{"compound": "InGaZnO4", "space_group": "P2/m", "system": "Sn on Ga's site next to interstitial O, Ga and Zn ordered in rows, charge 0, spin 1/2, about C1 symmetry, nucleus: Ga with 5 O at 1.84 to 2.06 Å, 1.84 Å from the atom with the most spin", "method": "HSE06", "remark": "this charge is never the stable one", "CQ(⁶⁹Ga) [MHz]": 12.7, "EFG asymmetry (Vxx − Vyy)/Vzz": 0.07, "local spin population from Voronoi analysis [electrons]": -0.002, "PAW-sphere s spin population of the atom [electrons]": -0.003, "atomic p spin population ρp (PAW sphere) [electrons]": -0.001, "d-orbital spin population in the atom's PAW sphere [electrons]": 0.005}
{"compound": "gaseous AsHPh", "system": "name: hydrido(phenyl)arsenic", "method": "ωB97M-V without VV10//ωB97X-D3(BJ)", "permanent dipole moment [D]": 1.17}
{"compound": "alpha-quartz SiO2", "space_group": "P3221", "system": "C on O's site next to Zr on Si's site, charge +2, C1 symmetry, local vibrational mode: the only one, mainly a stretch of O-C", "method": "RPBE at r2SCAN's lattice", "remark": "its lab check passed, but had no case like this", "harmonic frequency ω [cm^-1]": 1498}
{"compound": "gas-phase reaction GeMe3(SiMe3) → GeMe3 + SiMe3", "method": "a collision-limit estimate on ωB97M-V//PBE0-D3(BJ)", "remark": "not checked against measurements", "upper limit of log10 k∞ (k∞ in s⁻¹) at 200 °C": -15.5, "upper limit of log10 k∞ (k∞ in s⁻¹) at 300 °C": -9.4, "upper limit of log10 k∞ (k∞ in s⁻¹) at 400 °C": -5.1}
{"compound": "added aluminum atom in amorphous SiO₂ of low density", "system": "in charge state +1, mean value across supercells", "method": "r2SCAN", "remark": "not checked against measurements; the glass is a bond-switching model; an electronic state is unsure", "overall barrier to travel 10 Å from the most stable position [eV]": 2.44}
{"compound": "a-In–Ga–Zn–O with cation ratio In:Ga:Zn = 2:1:2", "system": "Zn atom (bonded to 5 O; 3.82 Å from the defect) at interstitial H (charge -1; as H on metal; nearest metals Zn at 1.5 Å, Zn at 1.9 Å, Zn at 2.3 Å, In at 2.7 Å and Zn at 3.3 Å)", "method": "r2SCAN", "remark": "such values missed their lab check; a learned potential made the glass; usually not the lowest form at this charge; includes a lasting rearrangement of the glass", "⁶⁷Zn quadrupolar coupling constant C_Q [MHz]": -17.7, "electric-field-gradient (EFG) asymmetry η": 0.64}
{"compound": "SiH on the (321) surface of molybdenum", "method": "rev-vdW-DF2", "remark": "some starts fell apart, so it may be short-lived", "nearest-neighbour Si_ads–Mo_surf distance [Å]": 2.52, "nearest-neighbour H_ads–Mo_surf distance [Å]": 1.91, "r(Si–H) within the adsorbate [Å]": 1.67}
{"compound": "HfO2", "space_group": "Pca21", "system": "vacancy of O, on the O site with 4 Hf neighbours at a mean 2.18 Å, net spin 0 μB at charge +2 and 1 μB at charge +1, in a metastable form at charge +1", "method": "HSE06", "(+2/+1) thermodynamic transition level above the valence band edge [eV]": 3.76, "(+2/+1) thermodynamic transition level below the conduction band edge [eV]": 2.33}
{"compound": "Si₃N₄ (silicon nitride)", "space_group": "P6₃/m", "system": "β-Si₃N₄-type phase, (112̄0)[0001] slip system, shear with all other strains free to relax", "method": "r2SCAN", "stored elastic energy under 1.4% shear deformation [meV/atom]": 0.7, "stored elastic energy under 3.5% shear deformation [meV/atom]": 4.4, "stored elastic energy under 7% shear deformation [meV/atom]": 17.4, "stored elastic energy under 10.5% shear deformation [meV/atom]": 38.7, "stored elastic energy under 14% shear deformation [meV/atom]": 68.1, "stored elastic energy under 17.5% shear deformation [meV/atom]": 105.0}
{"compound": "oxidative addition reaction RuCl₂(CO)₂ + Si₂H₆ → Ru(SiH₃)₂Cl₂(CO)₂ in the gas phase", "method": "transition-state theory with Eckart tunneling on PW6B95-D3(BJ)//ωB97X-D3(BJ)", "remark": "the same calculation in ωB97M-V missed its lab check on rates; needs a change of spin, so may be far slower; may be far slower at low pressure; a path in another spin may be far faster", "log10 k (k in cm³ molecule⁻¹ s⁻¹, 100 °C, triplet path, high-pressure limit)": -22.3, "log10 k (k in cm³ molecule⁻¹ s⁻¹, 200 °C, triplet path, high-pressure limit)": -20.6, "log10 k (k in cm³ molecule⁻¹ s⁻¹, 300 °C, triplet path, high-pressure limit)": -19.4, "log10 k (k in cm³ molecule⁻¹ s⁻¹, 400 °C, triplet path, high-pressure limit)": -18.5}
{"compound": "gas-phase dissociative electron attachment e⁻ + Mo(NCMe) → Mo⁻ + MeCN", "system": "NCMe: acetonitrile", "method": "r2SCAN-D4//ωB97X-D3(BJ)", "remark": "not checked against measurements", "reaction threshold energy from thermochemistry at 0 K [eV]": 0.46}
{"compound": "gas-phase dissociative electron attachment e⁻ + Ga(SiMe3)Cl2 → Ga(SiMe3)Cl⁻ + Cl", "method": "PBE0-D3(BJ)//ωB97X-D3(BJ)", "remark": "not checked against measurements", "reaction threshold energy from thermochemistry at 0 K [eV]": 2.64}
{"compound": "Cl-terminated Si(001)-(2×1) under +1.5% in-plane strain", "system": "reaction SiH4(g) + Cl* → H* + SiH3Cl(g) (exchange with a surface group; the two bonds swap partners) at a surface Si atom, surface supercell of 2.44 nm²", "method": "ωB97M-V//r2SCAN+rVV10", "remark": "not checked against measurements", "adsorption energy prior to reaction, negative for binding [eV]": -0.15, "E_rxn (separated products vs. separated reactants) [eV]": -0.01, "ΔE_rxn from the separated reactants to the adsorbed products, prior to desorption [eV]": -0.17, "ΔE_des of the gaseous product [eV]": 0.16}
{"compound": "wurtzite AlN with 12.5% Ga and 12.5% Y on the cation sublattice", "system": "no applied stress, one SQS realization with cell contents Al₃₆Ga₆Y₆N₄₈", "method": "LDA", "remark": "the same calculation in r2SCAN+rVV10 missed its lab check", "thickness-mode electromechanical coupling coefficient kt² [%]": 9.8}
{"compound": "Ga at the Σ9 symmetric tilt grain boundary with [11̄0] tilt axis and (221) habit plane in fcc Al", "system": "Al substitutional site, 1.8 Å off the boundary plane, 1 solute/0.96 nm²", "method": "r2SCAN", "remark": "this method missed its lab check", "E_seg vs. substitutional solute in bulk Al (E_seg < 0: segregation favored) [eV]": -0.09}
{"compound": "bare SrO-terminated tetragonal SrTiO₃(001)", "system": "etch step CF4(g) → CF3 (on 1 O and 1 Sr) + F (on 4 Sr and 1 Ti) (CF4 breaking its C-F bond), cell area 1.21 nm²", "method": "RPBE//r2SCAN+rVV10", "remark": "not checked against measurements", "barrier height measured from the adsorbed state [eV]": 1.79, "ΔETS (relative to the separated reactants) [eV]": 1.88, "activation energy of the reverse reaction [eV]": 4.81, "Ea,overall (largest rise from any state to a later one) [eV]": 1.88}
{"compound": "gaseous NiCl2(OH2)⁺", "system": "doublet, cation of: aquadichloronickel", "method": "ωB97M-V//ωB97X-D3(BJ)", "remark": "spin-contaminated", "electronic energy of the S = 3/2 state relative to the S = 1/2 state [eV]": 0.23}
{"compound": "Al₃Ni₂", "space_group": "P3̄m1", "system": "(011̄1) face, outer planes as cut: Ni/Al/Ni/Al at depths of 0.0/0.5/1.1/1.4 Å, axes: 4.0 × 4.0 × 4.9 Å", "method": "RPBE//rev-vdW-DF2", "remark": "not checked against measurements", "WF [eV]": 4.4}
{"compound": "single Ru adatom on the Ta_0.75Ti_0.25 top layer of Ta(110)", "method": "RPBE", "remark": "not checked against measurements; the added element's arrangement is assumed", "surface migration energy by the hopping mechanism, easiest direction [eV]": 0.688}
{"compound": "homogeneous gas reaction in which CuCl and AlH(CH₃)₂ swap ligands to yield CuH and Al(CH₃)₂Cl", "method": "ωB97M-V//ωB97X-D3(BJ)", "remark": "not checked against measurements", "ΔHTS (298 K, singlet, step 1 of 2, vs. separated reactants) [kJ mol⁻¹]": -128.2}
{"compound": "step from cyclo[C(CHCH₂)CHCHCHCHCH]* and O* (initial state) to cyclo[C(CHCH)CHCHCHCHCH]* and OH* (final state) on the Ru(0001) facet", "method": "RPBE//rev-vdW-DF2", "activation energy relative to the separately adsorbed reactants [eV]": 1.53}
{"compound": "Si₀.₅Ge₀.₅(100)-(2×1) slab with one H adsorbed on each atom of the surface dimers", "system": "reaction Ge-H* + Ge2H6 → Ge-GeH2(GeH3)* + H2, supercell area of 1.22 nm²", "method": "r2SCAN+rVV10", "remark": "one random arrangement of the alloy", "length of the new Ge-Ge bond in the product [Å]": 2.42}
{"compound": "Au3Cd5", "space_group": "I4/mcm", "system": "r2SCAN structure", "method": "PBEsol + Boltzmann transport with a constant mean free path", "remark": "not checked against measurements", "three-axis average of the transverse orbital MR at a field-mean free path product of 100 T nm [%]": 4.3, "three-axis average of the transverse orbital MR at a field-mean free path product of 1000 T nm [%]": 70, "ordinary (orbital) longitudinal magnetoresistance averaged over three axes at a field–mean-free-path product of 100 T nm [%]": 2.9, "ordinary (orbital) longitudinal magnetoresistance averaged over three axes at a field–mean-free-path product of 1000 T nm [%]": 40}
{"compound": "aqueous conversion of [MoO3(C9H6NO)(H2O)]⁻ (distorted octahedral, singlet, ligand bound by 1 phenolic O and 1 ring N) to [MoO3(C9H6NO)]⁻ (trigonal bipyramidal, singlet, ligand bound by 1 phenolic O and 1 ring N)", "system": "balanced by liquid water; ligand, in any protonation state: 8-hydroxyquinolinate", "method": "r2SCAN-D4/SMD//B3LYP-D4 with no outer waters", "remark": "not checked against measurements", "standard ΔG at 25 °C [kJ mol⁻¹]": -8.7}